Computed values

compound & case & functional & remark & result \\
\hline
elementary step CF3CO* + * → CF3* + CO* on Rh(111) & - & harmonic transition-state theory on r2SCAN+rVV10//rev-vdW-DF2 & the same calculation in rev-vdW-DF2 missed its lab check on barriers; the slab's lower magnetic state isn't used & log10 of the forward rate constant in s⁻¹ (200 °C) -1.0; log10 of the forward rate constant in s⁻¹ (300 °C) 1.5; log10 of the forward rate constant in s⁻¹ (400 °C) 3.3; log10 of the backward rate constant in s⁻¹ (300 °C, per site at unit coverages) -8.1 \\
SiH2Cl2* → SiHCl2* + H* on Si-precovered Ni/Si-terminated NiSi(111) (2.6 Si/nm²) & supercell area of 1.16 nm² & harmonic transition-state theory on RPBE//rev-vdW-DF2 & the reactant is unbound in this method, so this means little & log10 of the forward rate constant in s⁻¹ (200 °C) 6.6; log10 of the forward rate constant in s⁻¹ (300 °C) 7.4; log10 of the forward rate constant in s⁻¹ (400 °C) 8.0 \\
the reaction Al(CH3CH(CH2)CH3)F2* → Al(CH3CH(CH2)CH3)F* + F* on Al/Ir-terminated IrAl(110) & - & harmonic transition-state theory on RPBE//rev-vdW-DF2 & - & log10 of the forward rate constant in s⁻¹ (200 °C) 6.4; log10 of the forward rate constant in s⁻¹ (300 °C) 7.6; log10 of the forward rate constant in s⁻¹ (400 °C) 8.5; log10 of the backward rate constant in s⁻¹ (300 °C, per site at unit coverages) 12.0; log10 of the reaction probability per collision from the gas (300 °C) -1.0 \\
reaction Ti(NH2)(Cp)* → Ti(NH2)* + (Cp)* on N/Ti-terminated TiN(100) & - & harmonic transition-state theory on rev-vdW-DF2 & this method missed its lab check on barriers & log10 of the forward rate constant in s⁻¹ (200 °C) -9.1; log10 of the forward rate constant in s⁻¹ (300 °C) -5.2; log10 of the forward rate constant in s⁻¹ (400 °C) -2.4; log10 of the backward rate constant in s⁻¹ (300 °C, per site at unit coverages) 11.4 \\